[harmonic transition-state theory on RPBE//rev-vdW-DF2] (CH3)2NNH2(a) → N(CH3)2(a) + NH2(a) on Mo(110) precovered with 10.7 × 10¹⁴ CO/cm², cell cross-section 1.12 nm^2 (remark: any barrier to entering the layer is left out; may be too fast, as any rise to the separated fragments isn't counted): log₁₀ of the reaction probability per gas-surface collision at 300 °C, without blocking by the layer = -28.4
[harmonic transition-state theory on RPBE//rev-vdW-DF2] dissociation of adsorbed CH3CH2I into adsorbed CH2CH2I and H on PF3-precovered Ir(111) (2.9 PF3 per nm²), cell cross-section 1.03 nm^2 (remark: any barrier to entering the layer is left out): log₁₀ of the reaction probability per gas-surface collision at 300 °C, without blocking by the layer = -16.4
[harmonic transition-state theory on rev-vdW-DF2] reaction Rh(acac)(cod)* → Rh(cyclo[CH2CH2CHCHCH2CHCHCH])(acac)* + H* on Rh(111) precovered with 11.4 Al per nm², 1.57 nm² cell, acac: acetylacetonate, cod: 1,5-cyclooctadiene (remark: this method missed its lab check on clean surfaces' barriers; the layer has a lower arrangement that the search missed; the search may have missed a lower arrangement of the layer; may be too fast, as any rise to the separated fragments isn't counted): log10 of the reactive sticking probability at 300 °C = 0.0
[harmonic transition-state theory on r2SCAN+rVV10//rev-vdW-DF2] adsorbed N2H4 → adsorbed NH2NH + adsorbed H on Ru(0001) bearing 3.1 Me-amd ligands per nm², 1.59 nm² cell, Me-amd: N,N'-dimethylacetamidinate (remark: the same calculation in rev-vdW-DF2 missed its lab check on clean surfaces' barriers; any barrier to entering the layer is left out): log₁₀ of the reaction probability per gas-surface collision at 300 °C, without blocking by the layer = -2.5